Simulation summary

compound; method; remark; standard deviation over sites beside voids of the effective correlation energy U [eV]
interstitial O₂ in a-InGaZnO with In:Ga:Zn = 5:1:3; HSE06 (relaxed in HSE06); "a learned potential made the glass; not checked against measurements, and a related check on crystals missed"; 0.25